DFT results

| formula | case | method | remark | Coulomb screening function at an internuclear distance of 1 Å | Coulomb screening function at an internuclear distance of 1.1 Å | Coulomb screening function at an internuclear distance of 1.2 Å | Coulomb screening function at an internuclear distance of 1.3 Å | Coulomb screening function at an internuclear distance of 1.4 Å | Coulomb screening function at an internuclear distance of 1.5 Å |
|---|---|---|---|---|---|---|---|---|---|
| isolated Ga⁰–Re⁰ atom pair | lowest-lying state found, rV(r)/(Z_1Z_2) in atomic units | scalar-relativistic r2SCAN | not checked against measurements; lacks spin-orbit coupling, which matters here | 0.00511 | 0.00354 | 0.00246 | 0.00171 | 0.00118 | 0.000778 |